DFT results

NiSi growth by thermal atomic layer deposition on (111)-oriented, Ni/Si-terminated NiSi with alternating exposures to Ni(N,N'-dimethylacetamidinato)2 (first) and SiH3N(CH3)2 (second), doses: 10 Pa for 2 s then 100 Pa for 10 s, with 5 s purges, Me-amd: N,N'-dimethylacetamidinate; a mean-field microkinetic model on RPBE//rev-vdW-DF2 (worse than guessing on published processes) (remark: this model missed its lab check; growth from the precursor alone may be false; the precursor already loosens a ligand as it lands; the model has no sink for the precursor's carbon, so any that stays limits growth; saturation is unsure, as dense layers rebuild the surface; self-limited growth, with solid C favoured; the amount may depend on the film's assumed reach); net GPC (Ni, 200 °C) 5.0 atoms/nm²; net GPC (Si, 200 °C) 3.9 atoms/nm²
thermal ALD of Ni2Si on Ni-terminated δ-Ni2Si(100) (axes b < a < c) from Ni(iPr-amd)2, then SiH3Cl, doses: 10 Pa for 2 s then 100 Pa for 10 s, with 5 s purges, iPr-amd: N,N'-diisopropylacetamidinate; a mean-field microkinetic model on rev-vdW-DF2 (worse than guessing on published processes) (remark: this model missed its lab check; growth from the precursor alone may be false; the model has no sink for the precursor's carbon, so any that stays limits growth; saturation is unsure, as dense layers rebuild the surface; self-limited growth, off the film's composition, with solid C favoured; the amount may depend on the film's assumed reach); net GPC (Ni, 200 °C) 27 atoms/nm²; net GPC (Si, 200 °C) 27 atoms/nm²
thermal ALD, film: NiSi2, starting surface: NiSi2(111), Si-terminated, pulse sequence: Ni(CO)4, SiHCl3, H2, doses: 10 Pa for 2 s then 100 Pa for 10 s then 100 Pa for 10 s, with 5 s purges; a mean-field microkinetic model on optB88-vdW//rev-vdW-DF2 (worse than guessing on published processes) (remark: this model missed its lab check; growth from the precursor alone may be false; the model has no sink for the precursor's carbon, so any that stays limits growth; saturation is unsure, as dense layers rebuild the surface; unlimited, CVD-like growth from an endless supply of gas, off the film's composition; not yet steady); net GPC (Ni, 200 °C) 0.18 atoms/nm²; net GPC (Si, 200 °C) 0.00 atoms/nm²